DFT results

Ti8Co3Ag (P4/mmm) / MS-PBEl / D(E) averaged from about 0.4 eV below to about 0.4 eV above EF: 0.763 states/eV per atom / spin polarization ratio near the Fermi energy: 4.62 % / largest atomic spin magnetic moment: 1.133 Bohr magnetons
L12 TiPt3 (Pm-3m) / LAK / reflectance at 589 nm: 61.87 % / n(589 nm): 5.407 / k at 589 nm: 3.958 / n(193 nm): 1.340 / k at 193 nm: 1.849